## elementary step *Al(acac) → *Al + *acac over Ni(111), acac: acetylacetonate
harmonic transition-state theory on r2SCAN+rVV10//rev-vdW-DF2 results
remark: the same calculation in rev-vdW-DF2 missed its lab check on barriers
log10(k_1/s⁻¹), forward step, T = 200 °C: -5.0
log10(k_1/s⁻¹), forward step, T = 300 °C: -2.1
log10(k_1/s⁻¹), forward step, T = 400 °C: -0.1
log10 k_b (s⁻¹ per site, unit coverages) at 300 °C: 9.2

## BN [F-43m], Ge on B's site, charge +1
HSE06 (partly with r2SCAN force constants) + T-matrix results
remark: not checked against measurements; the defect's scattering is probably a little low; a weak resonance can come from the cell's size; from a small supercell, whose images affect the defect strongly
phonon-scattering resonance frequency f_res: 7.7 THz

## the gas-phase dissociative electron attachment e⁻ + SiH2F → SiHF + H⁻
CCSD(T)//ωB97X-D3(BJ) results
remark: not checked against measurements
0 K thermochemical threshold energy: 1.73 eV

## amorphous HfO2 with 6.7 OH per nm², reaction Hf(NMe2)4 → HfC8H24N4(H)* (in which the surface's O-H bond parts, with what it took from the surface in brackets; Hf(NMe2)4 = tetrakis(dimethylamido)hafnium) at a full inhibitor layer of hexafluoroacetylacetone (enol) (bound by Hhfac + OH* → C5HO2F6* + H2O; 2.5 per nm²), 1.19 nm² cell, gas at 10 Pa
transition-state theory on r2SCAN+rVV10 results
remark: not checked against measurements; an unconfirmed saddle; one patch of a glass that a learned potential made; other bonds change too; with estimated vibrations
lg(k_rev/s⁻¹), T = 250 °C: 12.1

## amorphous Ta2O5 surface with an OH density of 4.7 nm⁻², reaction [C6H6N]* + MoCl5 → Cl* + [C6H6N]MoCl4* at a full inhibitor layer of aniline (bound by aniline + OH* → C6H6N* + H2O; 3.9 per nm²), 1.27 nm² cell, gas at 10 Pa
transition-state theory on HSE06-D3(BJ)//r2SCAN+rVV10 results
remark: not checked against measurements; from a constrained structure, not a true saddle; in the adsorbed product the ligand only bridges to the surface; one patch of a glass that a learned potential made; the slab has a lower form; the top may be a constrained point on the way into the layer; with estimated vibrations
lg(k_rev/s⁻¹), T = 400 °C: 9.6

## molecular O2 at an interstitial site in a-In-Zn-O (In:Zn atomic ratio 1:2), mean over sites beside voids
DD-PBE0 results
remark: a learned potential made the glass; not checked against measurements, and a related check on crystals missed
(0/-2) level's depth below the conduction band minimum: 0.86 eV
(0/-1) level's depth below the conduction band minimum: 1.06 eV
(-1/-2) level's depth below the conduction band minimum: 0.67 eV

## α-cristobalite SiO2 (101) with silanol number α_OH = 4.9 nm⁻² (single silanols), Cl atom (in C3H7Cl3MoO; bonded to Mo; accepting an H bond from O; one of 3 alike) of the adsorbed product of the step O-MoCl4* + iPrOH → O-MoCl3(OiPr)* + HCl (earlier: MoCl5 binds at O-H and loses Cl as HCl), coverage 0.61 per nm²
r2SCAN ΔSCF on r2SCAN+rVV10 geometries results
remark: its lab check passed, but had no case like this; the product may have lower forms
Cl 2p3/2 core-electron binding energy (CEBE) from the adsorbate-free substrate's vacuum level on a scale anchored to one measured line: 204.43 eV

## gas-phase ion-pair formation e⁻ + i-C3F7OCH3 → CF3CF(O)CF3⁻ + CH3⁺ + e⁻, parent molecule: heptafluoroisopropyl methyl ether
ωB97M-V//ωB97X-D3(BJ) results
remark: not checked against measurements
0 K thermochemical threshold energy: 9.18 eV

## antipolar orthorhombic (Pbca) ZrO2 with Y on 12.5% of the cation sites and compensating vacancies on 3.12% of the O sites, stress-free, one quasi-random Zr28Y4O62 cell
HSE06 on r2SCAN+rVV10 geometries results
remark: not checked against measurements; a more distorted form of the stress-free polar phase is lower
HOMO offset relative to the polar orthorhombic Pca2_1 phase, with levels aligned at the anions: -0.07 eV
conduction-band-minimum shift from the polar Pca21 phase's value, anion-aligned: 0.19 eV

## isolated Zn atom on a suspended pristine 1T-ZrS2 monolayer
rev-vdW-DF2 on r2SCAN+rVV10 geometries results
remark: not checked against measurements
barrier to cross the sheet from its landing position: 2.49 eV

## gas-phase ion-pair formation e⁻ + WF5(OtBu) → WF4(OtBu)⁺ (as loosely held pieces) + F⁻ + e⁻
B2GP-PLYP-D3(BJ)//ωB97X-D3(BJ) results
remark: not checked against measurements
0 K thermochemical threshold energy: 8.60 eV

## gas-phase ion-pair formation e⁻ + MoO2(OEt) → MoO(OEt)⁺ + O⁻ + e⁻
CCSD(T)//ωB97X-D3(BJ) results
remark: not checked against measurements; some of this molecule's thresholds have a large triples correction
0 K thermochemical threshold energy: 12.66 eV